| compound | space group | functional | remark | result |
|---|---|---|---|---|
| Lu$_{2}$Ca | Fd-3m | DFT-r2SCAN | - | reflectance (450 nm) 64 %; reflectance (550 nm) 54 %; reflectance (633 nm) 60 %; reflectance (650 nm) 60 % |
| Zn$_{5}$Ca$_{4}$Ba | P4/mmm | DFT-r2SCAN | - | electrons per atom (filled shells, Ba 5p) 6.0; band centre from the Fermi level (filled shells, Ba 5p) -14.02 eV; electrons per atom (filled shells, Zn 3d) 10; band centre from the Fermi level (filled shells, Zn 3d) -7.17 eV |
| V3Al2N | P4132 | DFT-r2SCAN | - | absorption of a small sphere in water (400 to 700 nm) 14 μm²/μm³; absorption of a small sphere in water (700 to 1350 nm) 5.2 μm²/μm³ |
| Ca3Pd7In2 | R-3m | DFT-r2SCAN | - | reflectance (450 nm) 55 %; reflectance (550 nm) 60 %; reflectance (633 nm) 59 %; reflectance (650 nm) 60 % |
| AuLaTeS | R-3m | DFT-HSE06 | - | calculated least direct gap 0.29 eV; calculated band gap with spin-orbit coupling 0.06 eV; calculated least direct gap with spin-orbit coupling 0.14 eV |
| TiSc$_{4}$N$_{4}$ | I4/m | DFT-r2SCAN | metallic, and in good metals electrons carry most of the heat | electronic thermal conductivity by Wiedemann Franz at 300 K 24 W/(m K); bulk over shear modulus 1.43; longitudinal sound speed 8.97 km/s; transverse sound speed 5.39 km/s; mean sound speed 5.97 km/s; Debye temperature 769 K; minimum lattice thermal conductivity 2.1 W/(m K) |
| Fe3Ni3Si2 | Pmmm | DFT-r2SCAN | - | elastic constant (C11) 245 GPa; elastic constant (C12) 148 GPa; elastic constant (C13) 195 GPa; elastic constant (C22) 297 GPa; elastic constant (C23) 152 GPa; elastic constant (C33) 282 GPa |
| SnTeSe$_{4}$ | P2/m | r2SCAN+rVV10 | - | resistivity times mean free path along worst axis 874 ×10⁻¹⁶ Ω m² |
| ZnCu$_{6}$Y$_{2}$ | P-3m1 | DFT-r2SCAN | - | unscreened plasma energy of free electrons 4.65 eV; lowest plasmon 12.81 eV; plasmonic quality −ε1/ε2 at 633 nm 0.96; sunlight absorbed by an opaque piece 30 %; daylight through a 10 nm film 32 %; width of hyperbolic range 0.00 eV |
| Ti5Si2Te | I4/mcm | DFT-r2SCAN | - | absorption of a small sphere in water (400 to 700 nm) 16 μm²/μm³; absorption of a small sphere in water (700 to 1350 nm) 5.6 μm²/μm³ |
| Zr2Pd4Al3 | C2/m | DFT-r2SCAN | - | colour CIELAB (L*) 72; colour CIELAB (a*) 3; colour CIELAB (b*) 0.00; colour CIELAB (C*) 3 |
| InSr$_{2}$ | P-62m | DFT-r2SCAN | - | magnetic moment 0.21 μB per atom |
| ThCa$_{2}$H$_{8}$ | Immm | DFT-r2SCAN | - | field gradient Vzz (Ca) 1.10 ×10²¹ V/m²; field gradient's asymmetry (Ca) 0.35; quadrupole coupling size (Ca) 1.09 MHz; highest NQR line (Ca) 0.230 MHz; field gradient Vzz (Th) 12.6 ×10²¹ V/m²; field gradient's asymmetry (Th) 0.05 |
| La$_{5}$PSe$_{4}$ | I4/mmm | r2SCAN+rVV10 | - | states at the Fermi level per eV per atom of its element (La 5d) 0.77; states at the Fermi level per eV per atom of its element (La 4f) 0.17; states at the Fermi level per eV per atom of its element (P 3p) 0.073; states at the Fermi level per eV per atom of its element (Se 4p) 0.065 |
| Pt$_{3}$GdBa$_{4}$O$_{12}$ | C2/m | DFT-HSE06 | - | calculated band gap 0.00 eV |
| Co$_{2}$CuCsCl$_{8}$ | R-3 | r2SCAN+U+rVV10 | - | electron effective mass 4.50 electron masses |